First-principles data

According to r²SCAN, a (131) slab of Ni₅Fe (Cmmm) (Ni5Fe-terminated, with Ni5Fe beneath) has a specific surface energy of 2.2 J/m².
According to r²SCAN, a (001) slab of RuMg₂Er₂ (I4/mmm) (Mg-terminated, with Er beneath) has a specific surface energy of 0.8 J/m².
According to r²SCAN, a (20-1) slab of ZrCu₂Na₂S₄ (C2/m) (Cu-terminated, with Na beneath) has a specific surface energy of 0.3 J/m².
At the r2SCAN+rVV10 level, a (10-4) slab of Sr₂SiTe₂S₂ (P2₁/m) (terminated by Sr₀.₅Te₀.₅ (out of Sr₂SiTe₂S₂), with half a plane of Sr₂SiTe₂S₂, Sr₁.₅SiTe₁.₅S₂ (out of Sr₂SiTe₂S₂) and Sr₂SiTe₂S₂ beneath) shows a specific surface energy of 0.5 J/m².
According to r²SCAN, a (10-1) slab of Ca₃Ge₂As₄ (P2₁/c) (Ge-terminated, with Ge and CaAs₂ beneath) has a specific surface energy of 0.5 J/m².
At the r²SCAN level, a (100) slab of SnBi₁₂O₂₀ (I23) (terminated by 2 O, with 2 O and 4 Bi beneath) shows a specific surface energy of 0.6 J/m².
At the r2SCAN+rVV10 level, a (111) slab of B1 yttrium antimonide (terminated by half a plane of Sb, with Y beneath) shows a specific surface energy of 1.6 J/m².
At the r²SCAN level, a (010) slab of barium superoxide (Ba(O₂)₂) (P2₁/c) (O-terminated, with O and Ba beneath) shows a specific surface energy of 0.3 J/m².
According to r²SCAN, a (100) slab of CrNb₄Si₃ (I4/mcm) (Nb-terminated, with Si beneath) has a specific surface energy of 2.6 J/m².
At the r²SCAN level, a (110) slab of C15b Ni₄MgLa (terminated by half a plane of Ni, with LaMgNi₂ beneath) shows a specific surface energy of 1.4 J/m².
According to r²SCAN, the (101) surface of PrOsPO (P4/nmm) (ending in P over OsO) has a specific surface energy of 1.5 J/m².
At the r²SCAN level, a (101) slab of Rh₂CeGe₂ (I4/mmm) (Ge-terminated, with Rh beneath) shows a specific surface energy of 1.5 J/m².
At the r²SCAN level, the (001) surface of Ba4MgSi2N6 (Fddd) (ending in Ba over Ba and 2 N) (remark: The ionisation energy lies outside the usual range, so it may be wrong) shows a specific surface energy of 1.0 J/m².
At the r²SCAN level, the (10-1) surface of Sr2YSbO6 (P21/c) (ending in O over O and O) shows a specific surface energy of 1.4 J/m².
At the r2SCAN+rVV10 level, a (11-20) slab of CdRb₄Br₆ (R-3c) (terminated by 2 Rb, with 2 Br beneath) shows a specific surface energy of 0.2 J/m².
According to r²SCAN, a (100) slab of MnZrGe (Pnma) (Zr-terminated, with Mn beneath) has a specific surface energy of 2.2 J/m².